Simulation summary

[r2SCAN+rVV10] Pt2HfSe4Te2 (space group P-3m1), in the unit cell of TiPt2Se4Te2 (remark: without LO-TO splitting): highest optical phonon frequency at Γ = 223 cm^-1
[DFT-PBEsol] MoZnN2 (space group P63/mmc), under biaxial strain of -0.75% in the (10-10) plane (remark: without LO-TO splitting): highest optical phonon frequency at Γ = 733 cm^-1